crystal & space group & case & theory & remark & result & measured \\
\hline
monoclinic MgCd$_{2}$HgS$_{2}$Se$_{2}$ & Pm & - & mBEEF & - & volume 26.7 Å³ per atom & - \\
tetragonal BaMgZrSe$_{4}$ & P4/nbm & - & r2SCAN meta-GGA & - & lattice constant a 8.280 Å; lattice constant c 6.658 Å; density 4.138 g/cm³; mean distance to the nearest neighbour 2.681 Å; shortest distance from Mg to its first shell of neighbours 2.620 Å; longest distance from Mg to its first shell of neighbours 2.620 Å & - \\
orthorhombic Ga$_{4}$AsSb$_{3}$ & Pmm2 & - & HSE06 hybrid DFT & - & volume 27.4 Å³ per atom & - \\
cubic calcium fluosilicate & Fm$\bar{3}$m & - & HSE06 hybrid DFT & - & formation energy -3.67 eV per atom & CaSiF6 (tetragonal): formation enthalpy -2824 kJ/mol (298.15 K) \\
monoclinic InHgBi$_{2}$As$_{2}$ & Pm & - & HSE06 hybrid DFT & - & theoretical band gap 0.00 eV & - \\
CaYCuAg & F-43m & on the lattice of CaYAuAg & r2SCAN meta-GGA & - & resistivity at 300 K 19.2 μΩ cm & - \\
InSe & C2/m & - & vdW-DF2 & doubtful: the k-points may have missed a band edge, or a crossing of bands & theoretical band gap 0.64 eV & InSe (phase not stated): band gap 1.32 eV (0 K) \\
CrGaV2O8 & C2/m & - & WC & doubtful: it includes the strain energy of another functional's geometry & formation energy -2.34 eV per atom & - \\
tetragonal BeHg$_{4}$Se$_{5}$ & I$\bar{4}$ & -2% (001) biaxial strain & vdW-DF2 & without LO-TO splitting & highest zone-center phonon frequency 377 cm⁻¹ & - \\
orthorhombic Ag$_{2}$CdSnSe$_{2}$Te$_{2}$ & Fmm2 & - & optB88-vdW & - & theoretical band gap 0.00 eV & - \\
hexagonal molybdenum dinitride & P6$_{4}$22 & - & DFT (PBEsol) & doubtful: two programs disagree under PBEsol & mean electronic relative permittivity 16.02; long-wavelength refractive index (mean over directions) 4.003 & - \\
LaScCu2O2Te2 & P4mm & on the lattice of LuScCu2O2Te2 & DFT (PBEsol) & - & theoretical smallest direct gap 0.866 eV & - \\
tetragonal Cu$_{3}$Al$_{2}$ & I4/mmm & - & DFT-LDA & - & density of states within about 0.2 eV of the Fermi level 0.238 states/eV per atom & - \\
tetragonal HfRu$_{2}$Cd & P4/mmm & - & HSE06 hybrid DFT & - & formation energy -0.28 eV per atom & - \\
orthorhombic In$_{4}$Ga$_{2}$P$_{3}$Bi$_{3}$ & Pmm2 & - & DFT (PBEsol) & - & elastic Debye temperature 188.5 K & - \\
Li3Lu2ScPt3Ge3 & Imm2 & - & r2SCAN meta-GGA & - & theoretical smallest direct gap 0.898 eV & - \\
orthorhombic Zr$_{2}$TeSe & Imma & - & r2SCAN meta-GGA & - & volume 25.1 Å³ per atom & - \\
orthorhombic Mn$_{5}$Si & Cmmm & - & optB88-vdW & doubtful: it includes the strain energy of another functional's geometry & formation energy -0.16 eV per atom & - \\
AlSiO3 & P-31m & - & PET-MAD-S 1.6 (machine-learned potential) & - & volume 10.7 Å³ per atom & - \\
orthorhombic Ti$_{2}$CuAl$_{3}$ & Cmmm & - & r2SCAN+SOC & - & formation energy -0.42 eV per atom & - \\
rhombohedral Pb$_{3}$Sc$_{4}$O$_{9}$ & R$\bar{3}$ & - & MACE-MPA-0 (machine-learned potential) & - & elastic constant C44 41.88 GPa; Poisson's ratio (Hill average) 0.304; longitudinal speed of sound in a polycrystal 5.357 km/s; transverse speed of sound in a polycrystal 2.844 km/s; elastic Debye temperature 390.4 K & - \\
tetragonal InAl$_{2}$PAs$_{2}$ & I$\bar{4}$m2 & - & DFT-LDA & - & elastic constant C13 58.37 GPa; elastic constant C33 105.1 GPa; elastic constant C44 48.68 GPa; Poisson's ratio (Hill average) 0.286; Vickers hardness (empirical estimate) 5.682 GPa; longitudinal speed of sound in a polycrystal 5.462 km/s & - \\
wurtzite ZnS & P63mc & +2% biaxial strain in the (10-10) plane, other dimensions held & vdW-DF2 & - & theoretical smallest direct gap 1.346 eV & unstrained ZnS (2H, P63mc): band gap 3.91 eV (2 K, gap at Gamma) \\
NaCl-type aluminum monophosphide & - & - & DFT (PBEsol) & doubtful & density of states within about 0.4 eV of the Fermi level 0.302 states/eV per atom & - \\